At the r2SCAN meta-GGA level, MgIrCuAl in #216 shows an imaginary part of the dielectric constant due to interband transitions at 3 eV of 9.8 and an imaginary part of the dielectric constant due to interband transitions at 5 eV of 5.7.
At the r2SCAN meta-GGA level, LiCu₂Sn in #194 shows an average interband ε₂ between 800 and 2500 nm of 9.5.
At the r2SCAN meta-GGA level, ScZrCu₄Ga₂ in #187 shows a DOS at E_F of 0.35 per eV per atom.
According to r2SCAN+U, Sr3Mn2AmO8 in Amm2 has a Fermi-level DOS including spin-orbit effects of 0.13 per eV per atom.
According to r2SCAN+rVV10, Sb₂SeS₂ in #62 has a VBM-referenced center of mass of the occupied S 3p partial DOS of -3.24 eV.
According to r2SCAN meta-GGA, ZrRhPdCu in F-43m has a Zr 4d PDOS at E_F (states/eV/Zr atom) of 0.69, a Rh 4d PDOS at E_F (states/eV/Rh atom) of 0.32, a Pd 4d PDOS at E_F (states/eV/Pd atom) of 0.18 and a Cu 3d PDOS at E_F (states/eV/Cu atom) of 0.085.
At the r2SCAN meta-GGA level, Ac₂Ag₂In in #65 shows a hyperbolic bandwidth of 0.00 eV and an average interband ε₂ between 800 and 2500 nm of 41.
According to r2SCAN meta-GGA, Sc₄CPS₂ in #10 has an average Bader volume per Sc atom of 10.2 Å^3, an average Bader volume per C atom of 19.4 Å^3, an average Bader volume per P atom of 25.0 Å^3 and an average Bader volume per S atom of 24.7 Å^3.
According to r2SCAN meta-GGA, DyFe4Al8 in I4/mmm has a worst-axis resistivity scaling figure of merit ρ_0 × λ of 26.0 ×10⁻¹⁶ Ω m² and a spin polarization of the current of 18 %.
At the r2SCAN+SOC level, MnZr₂TaO₈ in #12 shows a magnetocrystalline anisotropy constant of 0.66 MJ/m³, an anisotropy energy E_ani of 0.60 meV per magnetic atom, a μ₀H_K of 5.2 T, a magnetic hardness parameter κ of 2.83, a theoretical (BH)_max of 21 kJ/m³ and a spin contribution to the magnetization of 0.32 T.
At the r2SCAN meta-GGA level, Y₃RhAu in #14 shows an EFG V_zz (Rh) of 7.51 ×10²¹ V/m² and a Rh quadrupolar asymmetry parameter η_Q of 0.68.
According to r2SCAN meta-GGA, ScNi₆Cu₆ in #71 has a colour parameter L* of 81, a CIELAB red-green coordinate a* of 3, a CIELAB yellow-blue coordinate b* of 0.00 and a CIE 1976 a,b chroma of 3.